According to HSE06 ΔSCF on r2SCAN+rVV10 geometries, a surface Hf atom (bonded to 5 O and F, and to Cl of the adsorbate; 3.4 Å below the adsorbate-free surface's top heavy atom) beside intact adsorbed ZrCl4 on a-HfO2 (6.7 F/nm²) (coverage 0.84 per nm²) (remark: its lab check passed, but had no case like this; one small patch, and a learned potential made the glass; the surface is metastable, as it has a lower form; its calibration, in a metal, may not carry over; a bond of the surface opens; less sure for a transition metal in a compound) has a binding energy Eb of the hafnium 4f7/2 level with respect to the vacuum level of the surface without adsorbates (calibrated to one measured line) of 22.50 eV.